Simulation summary

Q: What does PBE0-D3(BJ)//ωB97X-D3(BJ) give for the gas-phase dissociative electron attachment e⁻ + CoH(cod) → CoH⁻ + cod (cod: 1,5-cyclooctadiene) (remark: not checked against measurements; a ground state's spin is unsure)?
A: The thermochemical threshold energy at 0 K is 1.04 eV.

Task: estimate the PBE0-D3(BJ) on r2SCAN+rVV10 geometries result for the reaction Si-C + HBr → Si-Br + H-C of one molecule with one Si-C bond in amorphous Si-O-C network in which 9% of the atoms are C and none are H (model stoichiometry Si₄₂C₁₀O₆₄) (local environment of one typical 1.85 Å bond: 3 O and 1 C around the attacked Si, 4 Si around the leaving C, whose remaining bonds make 106°, 114° and 122° with that bond) (remark: barely checked against measurements; the glass is a bond-switching model; probably about 0.2 eV too low, to judge by coupled cluster on molecules; the highest of 3 saddles; a higher saddle may lie on the way; the search may have missed a lower form).
Answer: transition-state energy (relative to the free gas and the empty glass) 2.59 eV and activation barrier (from the molecule's lowest state beside the bond) 3.06 eV